First-principles data

crystal	system	theory	remark	electronic reaction energy [eV]	reaction free energy with each gas at 1 bar (200 °C) [eV]	reaction free energy with each gas at 1 bar (300 °C) [eV]	reaction free energy with each gas at 1 bar (400 °C) [eV]
reaction TaCp(CO)4(g) + 3 Al(C2H5)3(g) → Al3Ta(s) + CpH(g) + 9 C2H4(g) + 4 CO(g) + 4 H2(g)	-	optB88-vdW//rev-vdW-DF2	this method missed its lab check, putting depositions too far uphill	10.96	0.75	-1.08	-2.89
process that consumes Mo(CO)6(g), 2 SiHCl3(g) and 2 H2(g) to deposit MoSi2(s) and evolve 6 CO(g) and 6 HCl(g)	-	rev-vdW-DF2	this method missed its lab check, putting depositions too far uphill	8.10	3.06	2.09	1.12
reaction Co(acac)3(g) + AlH(CH3)2(g) → CoAl(s) + 11/5 CH2CCHCCH(g) + 6 CO(g) + 48/5 H2(g)	acac: acetylacetonate	RPBE//rev-vdW-DF2	this method missed its lab check, putting depositions too far uphill	15.46	2.21	-0.05	-2.31
the reaction 8 AlH3(N(CH3)3)(g) + RuCl2(CO)3(g) → RuAl6(s) + 2 AlCl(g) + 8 N(CH3)3(g) + 3 CO(g) + 12 H2(g)	-	rev-vdW-DF2	this method missed its lab check, putting depositions too far uphill	0.94	-9.30	-11.27	-13.26
reaction RuCp2(g) + CH3OH(g) → Ru(s) + 2 CpH(g) + HCHO(g)	-	r²SCAN+rVV10//rev-vdW-DF2	this method missed its lab check, putting depositions too far uphill	1.49	0.45	0.27	0.09
the reaction 3 Rh(CH2CHCH2)3(g) + 4/3 Si3H8(g) → Rh3Si4(s) + 9 CH3CHCH2(g) + 5/6 H2(g)	-	rev-vdW-DF2	this method missed its lab check, putting depositions too far uphill	-11.69	-15.53	-16.41	-17.27
reaction 5/2 Mo(s) + HCHO(g) → Mo2C(s) + 1/2 MoO2(s) + H2(g)	-	optB88-vdW//rev-vdW-DF2	not checked against measurements	-2.64	-2.50	-2.44	-2.39
reaction IrCp(CO)2(g) + 1/2 H2(g) → Ir(s) + CpH(g) + 2 CO(g)	-	rev-vdW-DF2	this method missed its lab check, putting depositions too far uphill	1.17	0.04	-0.18	-0.40